{"compound": "Sc2WOs4IrB2", "space_group": "P4/mbm", "system": "plane: (0 0 1), along: 1 0 0", "method": "DFT (PBEsol)", "τ_ideal [GPa]": 25.7, "shear strain at peak stress [%]": 20}
{"compound": "MgSn8S21", "space_group": "Cm", "method": "a learned potential, on a structure that the potential relaxed and DFT didn't", "V_MLIP (MLIP-relaxed geometry, not DFT-relaxed) [Å^3/atom]": 27.02, "energy of formation ΔEf from a machine-learned interatomic potential at the geometry optimized with that potential rather than DFT [eV per atom]": -0.456, "MLP-predicted formation energy with respect to competing phases for a structure relaxed by the MLP only, without DFT [meV per atom]": 78}
{"compound": "Ba₅Mo₃Tc₂O₁₅", "space_group": "R-3m", "method": "r2SCAN meta-GGA", "average volume per atom [Å^3/atom]": 13.2}
{"compound": "Rh2VIn", "space_group": "Fm-3m", "system": "double counting: fixed, bands: r2scan, kelvin: 600", "method": "r2SCAN+DMFT at 600 K with a fixed double counting", "DMFT magnetic-ion character of the band-edge states (lesser of the two edge values, 0 if there is no gap or a broad band defines it) [%]": 0.00}